Task: estimate the r²SCAN result for Ca2Pt2Zn15 in R-3m, #166.
Answer: electronic density of states N(E_F) with SO coupling 0.24 per eV per atom and cohesive energy E_c including the spin-orbit interaction 2.24 eV per atom